Calculated properties

When NaCe2Ag3S6 in C2/m is calculated with r2SCAN shifted to the HSE06 gap, the principal index of refraction at λ = 589 nm with vibration direction 9° from c is 2.96, the n (λ = 589 nm, E nearly ⊥ bc) is 3.38 and the RI at 589 nm (along b) is 3.65.
When K<sub>2</sub>FeMo<sub>2</sub>O<sub>8</sub>·2H<sub>2</sub>O in P-1 is calculated with r2SCAN+U shifted to the HSE06 gap, the principal index of refraction at λ = 589 nm with vibration direction 19° from c is 1.83, the n (λ = 589 nm, E at 37° to b) is 1.90 and the index of refraction at 23° to the a-axis for a wavelength of 589 nm is 1.92.
When BaPaNbO6 in P-31c is calculated with r2SCAN shifted to the HSE06 gap, the n(E ⊥ c) at 589 nm is 2.06 and the RI at 589 nm (along c) is 1.89.
When Rb<sub>2</sub>U<sub>3</sub>NbO<sub>12</sub> in C2/m is calculated with r2SCAN+U shifted to the HSE06 gap, the index of refraction at 52° to the a-axis for a wavelength of 589 nm is 2.04, the RI at 589 nm (along b) is 2.05 and the principal index of refraction at λ = 589 nm with vibration direction 19° from c is 2.06.
When Sr2ScAlS5 in No. 36 is calculated with r2SCAN shifted to the HSE06 gap, the a-axis refractive index at 589 nm is 2.38, the RI at 589 nm (along b) is 2.35 and the RI at 589 nm (along c) is 2.33.
We ran r2SCAN+rVV10 shifted to the HSE06 gap on KCuHgS<sub>2</sub> in P2/c and found that its index of refraction at 25° to the a-axis for a wavelength of 589 nm is 2.41, its RI at 589 nm (along b) is 2.42 and its principal index of refraction at λ = 589 nm with vibration direction 10° from c is 2.61.
We ran r2SCAN shifted to the HSE06 gap on Ba<sub>3</sub>PrRhO<sub>6</sub> in R-3c and found that its n(E ⊥ c) at 589 nm is 2.14 and its RI at 589 nm (along c) is 2.27.
When PbLu<sub>2</sub>Se<sub>4</sub> in Pnma is calculated with r2SCAN shifted to the HSE06 gap + spin-orbit coupling, the a-axis refractive index at 589 nm is 3.29, the RI at 589 nm (along b) is 3.28 and the RI at 589 nm (along c) is 3.31.
When TlCuAsCl<sub>6</sub> in C2 is calculated with r2SCAN+rVV10 shifted to the HSE06 gap, the refractive index at 589 nm nearly normal to the ab plane is 2.34, the n (λ = 589 nm, E at 9° to b) is 2.36 and the a-axis refractive index at 589 nm is 3.20.
We ran r2SCAN shifted to the HSE06 gap on KNiRhS3 in P21/m and found that its index of refraction at 20° to the a-axis for a wavelength of 589 nm is 2.68, its RI at 589 nm (along b) is 4.04 and its principal index of refraction at λ = 589 nm with vibration direction 44° from c is 4.38.
We ran r2SCAN shifted to the HSE06 gap on RbAg<sub>2</sub>VO<sub>4</sub> in I-42m and found that its n(E ⊥ c) at 589 nm is 2.14 and its RI at 589 nm (along c) is 2.16.
We ran r2SCAN+rVV10 shifted to the HSE06 gap on CsPb<sub>2</sub>NpCl<sub>8</sub> in P-1 and found that its n (λ = 589 nm, E at 24° to b) is 1.85, its principal index of refraction at λ = 589 nm with vibration direction 16° from c is 1.92 and its index of refraction at 25° to the a-axis for a wavelength of 589 nm is 1.96.
When TbY<sub>4</sub>N<sub>5</sub> in I4/mmm is calculated with r2SCAN shifted to the HSE06 gap, the n(E ⊥ c) at 589 nm is 2.99 and the RI at 589 nm (along c) is 2.98.
When P<sub>3</sub>BrCl<sub>14</sub> in I4/m is calculated with r2SCAN+rVV10 shifted to the HSE06 gap, the n(E ⊥ c) at 589 nm is 2.03 and the RI at 589 nm (along c) is 2.06.
When Li6Co2OF11 in P1 is calculated with r2SCAN+U shifted to the HSE06 gap, the index of refraction at 17° to the a-axis for a wavelength of 589 nm is 1.58, the n (λ = 589 nm, E at 30° to b) is 1.59 and the principal index of refraction at λ = 589 nm with vibration direction 44° from c is 1.90.
When BaGaAlS<sub>4</sub> in P4/nbm is calculated with r2SCAN+rVV10 shifted to the HSE06 gap, the n(E ⊥ c) at 589 nm is 2.16 and the RI at 589 nm (along c) is 2.25.
When Mn2CrTi3(PO4)6 in R3 is calculated with r2SCAN+U shifted to the HSE06 gap, the n(E ⊥ c) at 589 nm is 1.81 and the RI at 589 nm (along c) is 1.64.
We ran r2SCAN+U shifted to the HSE06 gap on TlPbFeF<sub>6</sub> in P3 and found that its n(E ⊥ c) at 589 nm is 1.82 and its RI at 589 nm (along c) is 1.78.
We ran r2SCAN+rVV10 shifted to the HSE06 gap on CsAgMnTe<sub>2</sub> in Cmme and found that its a-axis refractive index at 589 nm is 2.67, its RI at 589 nm (along b) is 2.57 and its RI at 589 nm (along c) is 2.63.
We ran r2SCAN+U shifted to the HSE06 gap on indium manganite in P6<sub>3</sub>cm and found that its n(E ⊥ c) at 589 nm is 2.26 and its RI at 589 nm (along c) is 2.31.
We ran r2SCAN shifted to the HSE06 gap on Mg<sub>14</sub>CdZnO<sub>16</sub> in Pmmm and found that its a-axis refractive index at 589 nm is 1.77, its RI at 589 nm (along b) is 1.76 and its RI at 589 nm (along c) is 1.75.
We ran r2SCAN+rVV10 shifted to the HSE06 gap on Au<sub>2</sub>GeS<sub>3</sub> in Cmc2<sub>1</sub> and found that its a-axis refractive index at 589 nm is 2.80, its RI at 589 nm (along b) is 2.92 and its RI at 589 nm (along c) is 3.02.
When Rb<sub>2</sub>YBiSe<sub>4</sub> in P2/m is calculated with r2SCAN+rVV10 shifted to the HSE06 gap, the refractive index at 589 nm nearly normal to the ab plane is 2.62, the index of refraction at 5° to the a-axis for a wavelength of 589 nm is 2.95 and the RI at 589 nm (along b) is 2.96.
We ran r2SCAN+rVV10 shifted to the HSE06 gap on Sr<sub>3</sub>ScP<sub>3</sub> in Pnma and found that its a-axis refractive index at 589 nm is 3.29, its RI at 589 nm (along b) is 3.26 and its RI at 589 nm (along c) is 3.47.
When MnI<sub>2</sub>·2H<sub>2</sub>O in C2/m is calculated with r2SCAN+U+rVV10 shifted to the HSE06 gap, the RI at 589 nm (along b) is 1.83, the index of refraction at 40° to the a-axis for a wavelength of 589 nm is 1.92 and the principal index of refraction at λ = 589 nm with vibration direction 48° from c is 2.01.
We ran r2SCAN shifted to the HSE06 gap + spin-orbit coupling on FrGeAt<sub>3</sub> in R3m and found that its n(E ⊥ c) at 589 nm is 2.94 and its RI at 589 nm (along c) is 2.74.
When K2TeSe2 in Cmc21 is calculated with r2SCAN+rVV10 shifted to the HSE06 gap, the a-axis refractive index at 589 nm is 3.99, the RI at 589 nm (along b) is 2.31 and the RI at 589 nm (along c) is 3.27.
When Na<sub>3</sub>TbDy<sub>2</sub>O<sub>6</sub> in C2/m is calculated with r2SCAN shifted to the HSE06 gap, the refractive index at 589 nm normal to the ab plane is 1.78, the a-axis refractive index at 589 nm is 1.88 and the RI at 589 nm (along b) is 1.88.
When RbMg<sub>4</sub>Bi<sub>2</sub>Sb in P4/mmm is calculated with r2SCAN+rVV10 shifted to the HSE06 gap, the n(E ⊥ c) at 589 nm is 3.72 and the RI at 589 nm (along c) is 3.96.
We ran r2SCAN+rVV10 shifted to the HSE06 gap on AgTcBr<sub>5</sub> in C2/c and found that its refractive index at 589 nm nearly normal to the ab plane is 2.98, its n (λ = 589 nm, E at 4° to b) is 3.25 and its index of refraction at 7° to the a-axis for a wavelength of 589 nm is 3.21.
We ran r2SCAN+U shifted to the HSE06 gap on Tl<sub>2</sub>CrF<sub>6</sub> in P-3m1 and found that its n(E ⊥ c) at 589 nm is 1.89 and its RI at 589 nm (along c) is 1.86.
We ran r2SCAN+U shifted to the HSE06 gap on NiMnV2O7 in C2 and found that its index of refraction at 3° to the a-axis for a wavelength of 589 nm is 2.36, its RI at 589 nm (along b) is 2.56 and its refractive index at 589 nm nearly normal to the ab plane is 2.58.